Calculations on bismuth at the tellurium position in Cd3SSeTe in Cc (1 in 6) with HSE06 (remark: doubtful: the run may have ended in a false, metastable or unconverged electronic or spin state) yield a calculated largest energy gap near the Fermi level of 0.511 eV, a calculated electronic gap between occupied and empty levels of 0.000 eV, a net magnetic moment of the simulation cell (spin only) of 0.000 μ_B and a largest local magnetic moment (spin contribution) of 0.000 μ_B.
Calculations on zinc at the cadmium position (site 1 of 6) in MgCd6Te7 in R3m (1 in 18) with TASK yield a calculated largest energy gap near the Fermi level of 2.050 eV and a calculated electronic gap between occupied and empty levels of 2.050 eV.
Calculations on hydrogen at the oxygen position in MgAl2O4 in I4_1/amd (1 in 16) with r²SCAN yield a calculated largest energy gap near the Fermi level of 4.411 eV and a calculated electronic gap between occupied and empty levels of 1.124 eV.
With r²SCAN0, we obtain for sulfur at the iodine position (2-fold site) in KYIn2I6 in R3 (1 in 18) (remark: doubtful) a calculated largest energy gap near the Fermi level of 1.944 eV.
With HSE06, we obtain for iridium at the silicon position in reidite (ZrSiO4) in I4_1/a (12.5% Ir) (remark: doubtful) a calculated largest energy gap near the Fermi level of 1.799 eV. As measured, undoped ZrSiO4 (amorphous) has a band gap of 6.0 eV.
With r²SCAN+D3(BJ), we obtain for zinc at the indium position in Ag2In2Se3Te in C2 (1 in 8) a calculated largest energy gap near the Fermi level of 0.530 eV and a calculated electronic gap between occupied and empty levels of 0.000 eV.
Calculations on a neutral Sc vacancy (site 2 of 2) in Y3Sc4N7 in R-3m (42-atom cell) with HSE06 (remark: doubtful: the moment doesn't fit the electron count, so bands are partly filled on this k-mesh) yield a calculated largest energy gap near the Fermi level of 0.809 eV, a calculated electronic gap between occupied and empty levels of 0.000 eV, a net magnetic moment of the simulation cell (spin only) of 2.5 μ_B and a largest local magnetic moment (spin contribution) of 0.348 μ_B.
Calculations on Zr substituting for Sn in α-SnS in Pnma (1 in 16) with r²SCAN yield a calculated largest energy gap near the Fermi level of 0.746 eV and a calculated electronic gap between occupied and empty levels of 0.000 eV. When undoped SnS (Pnma) is measured, the band gap is 1.09 eV.
Calculations on aluminum at the indium position (site 1 of 2) in a sheet of In2Te3 (1 in 14) with HSE12 yield a calculated largest energy gap near the Fermi level of 1.754 eV and a calculated electronic gap between occupied and empty levels of 1.754 eV.
With HSE06, we obtain for a neutral missing selenium atom (next to 2 Cu and 1 Se) in CsCuSe4 in P2_12_12_1 (48-atom cell) a calculated largest energy gap near the Fermi level of 1.616 eV and a calculated electronic gap between occupied and empty levels of 1.616 eV.
Calculations on P substituting for As (site 2 of 2) in a sheet of As2S2Se (1 in 8) with r²SCAN yield a calculated largest energy gap near the Fermi level of 2.258 eV and a calculated electronic gap between occupied and empty levels of 2.258 eV.
With HSE06+D3(BJ), we obtain for Bi substituting for Se (site 2 of 3) in HfSnSSe3 in P1 (1 in 18) a calculated largest energy gap near the Fermi level of 0.686 eV and a calculated electronic gap between occupied and empty levels of 0.000 eV.